At the r²SCAN level, HfNbN (P3m1) shows a volume of 14.5 Å^3/atom.
According to r²SCAN, Ti2Co2Zn (#127) has a real relative permittivity (n² − k²) at 633 nm of 3.8 and an ε2 at 633 nm of 27.
According to r²SCAN+U, Cu3Mn(PO4)4 (Pm) has a computed bandgap of 0.15 eV.
At the r²SCAN+U+rVV10 shifted to the HSE06 gap level, Fr2LiCrCl6 (#164) shows a n∞ of 1.78, an optical permittivity ε_opt of 3.17, a n(589 nm) of 1.81, a static electronic birefringence of 0.007, an optical anisotropy Δn (589 nm) of 0.008 and an Abbe number (νd) of 33.
At the r²SCAN+rVV10 level, C5H10Cl2CuN4 (#2) shows a mean Bader atomic volume of copper of 11.3 Å^3, a mean Bader atomic volume of carbon of 8.8 Å^3, a mean Bader atomic volume of nitrogen of 12.4 Å^3, a mean Bader atomic volume of hydrogen of 6.7 Å^3 and a mean Bader atomic volume of chlorine of 28.4 Å^3.
At the r²SCAN level, Zr2GeN (#194) shows a mean Bader charge on zirconium atoms of 1.60 e, a mean Bader charge on germanium atoms of -1.23 e and a mean Bader charge on nitrogen atoms of -1.97 e.
At the r²SCAN level, InGa2F9 (#150) shows a minimum gallium–fluorine bond distance d_min of 1.89 Å and a minimum indium–fluorine bond distance d_min of 2.08 Å.
According to r²SCAN, SrRh2SnBi (P4/nmm) has a computed bandgap of 0.00 eV.
According to r²SCAN, Sc3P2 (#62) has a mean Bader atomic volume of scandium of 12.8 Å^3 and a mean Bader atomic volume of phosphorus of 28.4 Å^3.
According to r²SCAN, La2CoRh4P3 (#115) has a principal EFG component Vzz at the La site of -0.88 ×10²¹ V/m², a η of the EFG at La of 0.29, an absolute value of eQV_zz/h at the lanthanum nucleus of 4.37 MHz, a highest ν_NQR(La) of 0.928 MHz, a principal EFG component Vzz at the Co site of -4.25 ×10²¹ V/m² and a η of the EFG at Co of 0.00.
At the r²SCAN level, Mn2Pd8Ga (#71) shows a minimum manganese–palladium bond distance d_min of 2.59 Å and a minimum palladium–gallium bond distance d_min of 2.60 Å.
According to r²SCAN shifted to the HSE06 gap, CsIOF4 (#62) has an a-axis refractive index at 589 nm of 1.58, a real part of the refractive index for E ∥ b at 589 nm of 1.62 and a refractive index n in the crystallographic c direction at λ = 589 nm of 1.60.